First-principles data

LDA on r2SCAN+rVV10 geometries gives the short-circuited W(110)/Pca2_1-Hf0.5Zr0.5O2(001)/W(110) heterostructure (8 cation planes thick, ordered alloy, bcc W strained to fit the film, abrupt single-domain model, polarization counted from cubic fluorite, with Ti in place of the metal of the electrode's first plane at its top interface, at the bottom electrode) (remark: the same calculation in r2SCAN+rVV10 missed its lab check; a band edge is near the Fermi level in r2SCAN+rVV10, so carriers may spill into the film; electrons in the film probably pin an interface's barrier; includes any change in the interface's bonding) an n-type Schottky barrier for P away from the electrode relative to P toward it of -0.62 eV.